RuSi (space group Pm-3m), interstitial rhenium (Re$_{i}$) diffusion; optB86b-vdW on r2SCAN geometries (remark: not checked against measurements); barrier to long-range 3D migration 1.19 eV; solution energy at the highest saddle point, relative to bulk Re 8.53 eV; energy cost of the true interstitial over the most stable form, where it replaces a host atom on its site 0.78 eV; migration barrier for purely interstitial diffusion, without occupying a host lattice site 0.41 eV
reaction of aqueous HF with SiH(SiH$_3$)F-H (a cluster model of silicon) that breaks the Si-H bond, with 3 extra explicit water molecules and 1 M etchant, via an associative route; r2SCAN-D4/SMD//B3LYP-D4 (remark: this method missed its lab check); Gibbs free energy barrier at 25 °C (largest rise from the reactants or any preceding minimum) 39.8 kJ mol⁻¹; log₁₀(k$_{TST}$/s⁻¹) per bond (25 °C, [etchant] = 1 M) 5.8
the reaction CO* → C* + O* on Si/Ti-terminated C54-TiSi2(131) (axes a < b < c); optB88-vdW//rev-vdW-DF2 (remark: the same calculation in rev-vdW-DF2 missed its lab check); E$_a$ from the adsorbed reactant 0.88 eV; E$_{TS}$ − E(gas-phase reactant) -0.93 eV
F occupying the oxygen site in amorphous 1:3:6 In-Ga-Zn oxide; HSE06 (relaxed in HSE06) (remark: a learned potential made the glass; not checked against measurements; some of its traps are shallow in r2SCAN, and may ionise in a larger cell); σ[ε(+1/-1)], site-to-site 0.20 eV